compound; symmetry; theory; result
tetragonal BaPdInSi2; I4mm, #107; r2SCAN meta-GGA; "electric field gradient Vzz at Ba 1.28 ×10²¹ V/m²; EFG asymmetry (Ba) 0.00; unsigned quadrupole coupling constant (QCC) of Ba 7.29 MHz; highest zero-field quadrupole resonance frequency of the Ba nuclei 3.64 MHz; electric field gradient Vzz at In -7.44 ×10²¹ V/m²; EFG asymmetry (In) 0.00"
V8CrMn2; C2/m; r2SCAN meta-GGA; "electric field gradient Vzz at Cr 0.23 ×10²¹ V/m²; EFG asymmetry (Cr) 0.84; unsigned quadrupole coupling constant (QCC) of Cr 0.829 MHz; highest zero-field quadrupole resonance frequency of the Cr nuclei 0.461 MHz; electric field gradient Vzz at Mn 2.10 ×10²¹ V/m²; EFG asymmetry (Mn) 0.48"
orthorhombic Rb2CaInBr5; Cmc21, #36; r²SCAN+rVV10; "electric field gradient Vzz at Ca -1.60 ×10²¹ V/m²; EFG asymmetry (Ca) 0.68; unsigned quadrupole coupling constant (QCC) of Ca 1.58 MHz; highest zero-field quadrupole resonance frequency of the Ca nuclei 0.321 MHz; electric field gradient Vzz at In -6.82 ×10²¹ V/m²; EFG asymmetry (In) 0.15"
TlInZrBr6; P-31c; r²SCAN+rVV10; "electric field gradient Vzz at Tl 4.38 ×10²¹ V/m²; EFG asymmetry (Tl) 0.00; electric field gradient Vzz at In 2.20 ×10²¹ V/m²; EFG asymmetry (In) 0.00; unsigned quadrupole coupling constant (QCC) of In 41.0 MHz; highest zero-field quadrupole resonance frequency of the In nuclei 6.83 MHz"
orthorhombic La2RhSn6; Amm2, #38; r2SCAN meta-GGA; "electric field gradient Vzz at Rh -3.80 ×10²¹ V/m²; EFG asymmetry (Rh) 0.08"
triclinic C12H26Cl2N2O4Pd; P-1, #2; r²SCAN+rVV10; "electric field gradient Vzz at N -4.52 ×10²¹ V/m²; EFG asymmetry (N) 0.43; unsigned quadrupole coupling constant (QCC) of N 2.23 MHz; highest zero-field quadrupole resonance frequency of the N nuclei 1.92 MHz; electric field gradient Vzz at Cl 16.3 ×10²¹ V/m²; EFG asymmetry (Cl) 0.12"
rhombohedral NiHfF6; R-3, #148; r²SCAN+U; "electric field gradient Vzz at Ni -0.061 ×10²¹ V/m²; EFG asymmetry (Ni) 0.02; unsigned quadrupole coupling constant (QCC) of Ni 0.238 MHz; highest zero-field quadrupole resonance frequency of the Ni nuclei 0.119 MHz; electric field gradient Vzz at Hf -1.57 ×10²¹ V/m²; EFG asymmetry (Hf) 0.01"
orthorhombic Ba5Sr2Ag; Pbam, #55; r2SCAN meta-GGA; "electric field gradient Vzz at Sr 1.91 ×10²¹ V/m²; EFG asymmetry (Sr) 0.20; unsigned quadrupole coupling constant (QCC) of Sr 14.1 MHz; highest zero-field quadrupole resonance frequency of the Sr nuclei 2.34 MHz; electric field gradient Vzz at Ag -4.03 ×10²¹ V/m²; EFG asymmetry (Ag) 0.55"
hexagonal Hf4GaC2Bi; P-6m2, #187; r2SCAN meta-GGA; "electric field gradient Vzz at Ga -17.7 ×10²¹ V/m²; EFG asymmetry (Ga) 0.00; unsigned quadrupole coupling constant (QCC) of Ga 73.2 MHz; highest zero-field quadrupole resonance frequency of the Ga nuclei 36.6 MHz; electric field gradient Vzz at C 0.18 ×10²¹ V/m²; EFG asymmetry (C) 0.00"
tetragonal K2MgCrF6; I4/mmm, #139; r²SCAN+U; "electric field gradient Vzz at K 0.60 ×10²¹ V/m²; EFG asymmetry (K) 0.00; unsigned quadrupole coupling constant (QCC) of K 0.871 MHz; highest zero-field quadrupole resonance frequency of the K nuclei 0.436 MHz; electric field gradient Vzz at Mg -1.02 ×10²¹ V/m²; EFG asymmetry (Mg) 0.00"
tetragonal ScRh2Si; I4/mmm, #139; r2SCAN meta-GGA; "electric field gradient Vzz at Si -0.22 ×10²¹ V/m²; EFG asymmetry (Si) 0.00"
Y5PtAg2; Pbam; r2SCAN meta-GGA; "electric field gradient Vzz at Ag 10.4 ×10²¹ V/m²; EFG asymmetry (Ag) 0.83"
hexagonal NaCe3GeS7; P63, #173; r2SCAN meta-GGA; "electric field gradient Vzz at Na 0.41 ×10²¹ V/m²; EFG asymmetry (Na) 0.00; unsigned quadrupole coupling constant (QCC) of Na 1.02 MHz; highest zero-field quadrupole resonance frequency of the Na nuclei 0.510 MHz; electric field gradient Vzz at Ge -2.08 ×10²¹ V/m²; EFG asymmetry (Ge) 0.00"
monoclinic NaCa2LaO4; P2/m, #10; r2SCAN meta-GGA; "electric field gradient Vzz at Na -0.49 ×10²¹ V/m²; EFG asymmetry (Na) 0.12; unsigned quadrupole coupling constant (QCC) of Na 1.23 MHz; highest zero-field quadrupole resonance frequency of the Na nuclei 0.616 MHz; electric field gradient Vzz at La -12.9 ×10²¹ V/m²; EFG asymmetry (La) 0.00"
trigonal Mg6Pd10Ag; P-31m, #162; r2SCAN meta-GGA; "electric field gradient Vzz at Mg 0.47 ×10²¹ V/m²; EFG asymmetry (Mg) 0.52; unsigned quadrupole coupling constant (QCC) of Mg 2.24 MHz; highest zero-field quadrupole resonance frequency of the Mg nuclei 0.642 MHz"
orthorhombic Mo2SiP; Imm2, #44; r2SCAN meta-GGA; "electric field gradient Vzz at Si 2.24 ×10²¹ V/m²; EFG asymmetry (Si) 0.96; electric field gradient Vzz at P -0.98 ×10²¹ V/m²; EFG asymmetry (P) 0.50"